Calculated properties

## near-interfacial Si-site C in the SiO2/4H-SiC(1-100) system, 0.3 Å into the amorphous SiO2 from interface 1, at a site bonded to 1 C + 3 O
DFT-r2SCAN results
remark: one site in one model; shallow levels aren't counted; includes a wider rearrangement of the stack; involves a charge that breaks a bond of the interface's own
stable charge state q at EF = EV (4H-SiC): 0.00 e
stable charge state at the CBM of 4H-SiC: -2 e